{"formula": "IrCuGe2", "sg": "Pnnm, No. 58", "xc": "DFT (PBEsol)", "density of states within about 0.2 eV of the Fermi level [states/eV per atom]": 0.358}
{"formula": "K2MgH4", "sg": "I4/mmm, No. 139", "case": "O on the H site (OH) (2-fold site), 12.5% O-doped, under +3.6% (001) epitaxial strain", "xc": "DFT (PBEsol)", "lattice constant a [Å]": 4.135, "lattice constant c [Å]": 13.12, "mean distance from the doped site to its 2 nearest neighbours [Å]": 1.946, "change in volume per atom [%]": -0.371}
{"formula": "ordered Sr0.5Ca0.5PbTi2O6", "sg": "I4/mmm, No. 139", "xc": "DFT (PBE)", "density [g/cm³]": 6.290, "mean distance to the nearest neighbour [Å]": 2.122, "lattice constant a [Å]": 5.568, "lattice constant c [Å]": 15.76, "mean distance from Sr to its 12 nearest neighbours [Å]": 2.762, "mean distance from Ca to its 12 nearest neighbours [Å]": 2.746}
{"formula": "ordered AlSb0.75P0.25", "sg": "P-43m, No. 215", "xc": "DFT (PBEsol)", "remark": "doubtful: it includes the strain energy of another functional's geometry", "energy of formation [eV per atom]": -0.2}
{"formula": "InB3P2Sb2", "sg": "R3m", "case": "Sn substituting for In, 1 in 4", "xc": "DFT (PBE)", "substitution energy [eV]": 0.7}
{"formula": "HfSe", "case": "(11-20) film, ≈9 Å thick, Se → Te substitution at the outermost Se sites", "xc": "DFT (PBEsol)", "density of states within about 0.2 eV of the Fermi level [states/eV per atom]": 0.628}
{"formula": "CaMoO4", "case": "(001) film, ≈8 Å thick, O → Se substitution at the outermost O sites", "xc": "DFT-LDA", "electron affinity [eV]": 5.0}
{"formula": "Cu3BiS3", "sg": "P212121", "case": "I substituting for S (site 2 of 3), 1 in 12", "xc": "MACE-MPA-0 (machine-learned potential)", "substitution energy [eV]": 0.3}